Computed values

Formula & Space group & Case & Functional & Remark & Result \\
\hline
hexagonal Ti$_2$TaCu$_6$ & #191 & at 1.5 GPa & DFT-r2SCAN & - & density of electronic states g(E) within roughly 0.2 eV on either side of the Fermi level 0.466 states/eV per atom \\
orthorhombic Y$_4$SiGeTe$_2$ & #65 & - & MGGAC & - & density of electronic states g(E) within roughly 0.2 eV on either side of the Fermi level 0.203 states/eV per atom \\
orthorhombic Ti$_3$MoCo$_2$Si$_3$ & #38 & - & r2SCAN+rVV10 & - & density of electronic states g(E) within roughly 0.2 eV on either side of the Fermi level 0.541 states/eV per atom \\
trigonal barium disilicide & - & - & LDA (VWN)+SOC & - & density of electronic states g(E) within roughly 0.2 eV on either side of the Fermi level 0.328 states/eV per atom; average v$_F$ 5.464 10⁵ m/s \\
monoclinic WTi$_2$Ge$_2$Si$_4$ & #12 & on the lattice of WMo2Ge2Si4 & MS-B86bl & - & density of electronic states g(E) within roughly 0.2 eV on either side of the Fermi level 0.411 states/eV per atom \\
gamma-molybdenum monocarbide & #187 & - & WC & - & density of electronic states g(E) within roughly 0.2 eV on either side of the Fermi level 0.213 states/eV per atom; average v$_F$ 5.674 10⁵ m/s \\
monoclinic Hf$_2$VS$_2$Se$_4$ & #8 & +1% biaxial strain in the (001) plane & vdW-DF2 & doubtful: the result may owe much to the strain of another method's geometry & density of electronic states g(E) within roughly 0.2 eV on either side of the Fermi level 0.492 states/eV per atom \\
monoclinic Zr$_4$Te$_5$S & #12 & +3% biaxial strain in the (010) plane, other dimensions held & DFT-r2SCAN & doubtful & density of electronic states g(E) within roughly 0.2 eV on either side of the Fermi level 0.342 states/eV per atom \\
monoclinic Pt$_2$AuCu$_2$Pd$_3$ & #12 & +1.2% uniaxial strain along [010] & DFT-r2SCAN & - & density of electronic states g(E) within roughly 0.2 eV on either side of the Fermi level 0.767 states/eV per atom; total energy per atom referenced to zero strain 0.642 meV/atom; uniaxial stress (tension positive) 1.324 GPa \\
URhGa5 & P4/mmm & +2.4% uniaxial strain along [100], other dimensions held & r2SCAN+SOC & - & density of electronic states g(E) within roughly 0.2 eV on either side of the Fermi level 0.691 states/eV per atom \\
hexagonal InYGa & #189 & - & DFT-HSE06 & - & density of electronic states g(E) within roughly 0.2 eV on either side of the Fermi level 0.476 states/eV per atom \\
InScBi & P4/nmm & on the lattice of MgScBi & vdW-DF2 & - & density of electronic states g(E) within roughly 0.2 eV on either side of the Fermi level 0.908 states/eV per atom \\